{"formula": "non-crystalline In-Zn oxide of metal composition In:Zn = 5:1", "case": "In atom (bonded to 6 O at 2.04 to 2.39 Å), non-defective cell, melt-quench realization 1", "xc": "r2SCAN with semicore states", "remark": "such values missed their lab check, which had only other elements; a learned potential made the glass; the sign means little, as η is near 1", "nuclear quadrupole interaction constant C_Q(¹¹⁵In) [MHz]": -242}
{"formula": "stack of pseudomorphic Si0.5Ge0.5 on Si(001)", "case": "interface index 1", "xc": "HISS", "remark": "the same calculation in HSE06 missed its lab check", "valence band offset (VBM of Si0.5Ge0.5 less that of Si) [eV]": 0.55}
{"formula": "unimolecular decomposition of ScOF(g) to ScF(g) and O(g)", "xc": "CCSD(T)//ωB97X-D3(BJ)", "remark": "not checked against measurements", "bond dissociation energy at 0 K [eV]": 6.66}
{"formula": "Au3Zr", "sg": "#59", "case": "r2SCAN-relaxed structure, a < c < b", "xc": "LAK", "areal ballistic conductance for transport normal to the (001) plane [×10¹⁵ S/m²]": 0.410, "areal ballistic conductance for transport normal to the (100) plane [×10¹⁵ S/m²]": 0.481, "areal ballistic conductance for transport normal to the (010) plane [×10¹⁵ S/m²]": 0.702, "areal ballistic conductance for transport normal to the (110) plane [×10¹⁵ S/m²]": 0.547, "areal ballistic conductance for transport normal to the (101) plane [×10¹⁵ S/m²]": 0.474, "areal ballistic conductance for transport normal to the (011) plane [×10¹⁵ S/m²]": 0.553}